Computed values

We ran PBEsol ΔSCF on r2SCAN+rVV10 geometries on a surface Y atom (bonded to 3 O and 4 F; 1.2 Å below the surface's top heavy atom; one of 5 alike) of fluorinated bixbyite Y2O3(111), with 9.3 F per nm² (remark: its lab check passed, but had no case like this; one of several forms of this termination; its calibration, in a metal, may not carry over; less sure for a transition metal in a compound) and found that its EB(Y 3d5/2) (E_vac = 0, calibrated to one experimental line) is 162.12 eV.